AlInO2 (space group I-42d, No. 122) was studied in an optimally tuned hybrid with spin-orbit coupling, where its computed band gap equals 2.6 eV.
Y3LaI2O12Cl2 (space group P2_12_12, No. 18) was studied in r2SCAN, where its computed band gap equals 3.5 eV.
Within rev-vdW-DF2, Tl2BrF (space group I4/mcm, No. 140) is found to have a computed band gap of 1.9 eV.
PbGe2 (space group I4_1/amd, No. 141) was studied in r2SCAN, where its computed band gap equals 0.0 eV.
Within r²SCAN+rVV10, KTeS (space group I-42d, No. 122) is found to have a computed band gap of 1.1 eV.
Within HSE06, AlNa2BS4 (space group C2/c, No. 15) is found to have a computed band gap of 4.0 eV.
GaLiAs2O7 (space group C2, No. 5) was studied in HSE06, where its computed band gap equals 5.1 eV.
MgLa5 (space group C2/m, No. 12) was studied in r2SCAN, where its computed band gap equals 0.0 eV.